amorphous InGaZnO<sub>4</sub> (a-InGaZnO<sub>4</sub>), Ga atom (bonded to 4 O; to 5 O without the defect; 2.88 Å from the defect) at interstitial H (charge -1; as a hydroxyl; nearest metals Zn at 2.2 Å, Zn at 2.4 Å, In at 2.8 Å, Ga at 2.9 Å and Zn at 3.1 Å)
functional: DFT (r2SCAN)
remark: not checked against measurements; a learned potential made the glass; metals trap two of the electrons, and in HSE06 such forms are almost never as stable as charge +1; includes a lasting rearrangement of the glass; without the cell's charged background, about 0.2 eV higher per unit of positive charge; with the core hole its sign may differ
Ga 1s binding energy shift in the initial-state approximation, relative to the Ga mean in the pristine film: 0.23 eV
initial-state ΔBE(Ga 1s) vs. the same atom without the defect: 0.54 eV

amorphous phase of In-Ga-Zn-O with 5:1:6 cation stoichiometry, Ga atom (neighbours O at 1.79, 1.84, 1.85 and 1.90 Å; nearest metal Zn at 2.79 Å), defect-free quenched configuration #2
functional: DFT (r2SCAN)
remark: not checked against measurements; a learned potential made the glass
Ga 1s binding energy shift in the initial-state approximation, relative to the Ga mean in the pristine film: -0.17 eV

amorphous Ga<sub>2</sub>O<sub>3</sub> (a-Ga<sub>2</sub>O<sub>3</sub>), Ga atom (bonded to 5 O; 3.89 Å from the defect) at an O vacancy holding one H (charge +1; as H on metal; the missing O was bonded to 3 Ga; nearest metals Ga at 1.8 Å, Ga at 1.9 Å, Ga at 2.4 Å, Ga at 3.3 Å and Ga at 3.6 Å)
functional: DFT (r2SCAN)
remark: not checked against measurements; a learned potential made the glass; without the cell's charged background, about 0.2 eV higher per unit of positive charge; with the core hole its sign may differ
Ga 1s binding energy shift in the initial-state approximation, relative to the Ga mean in the pristine film: 0.02 eV
initial-state ΔBE(Ga 1s) vs. the same atom without the defect: 0.28 eV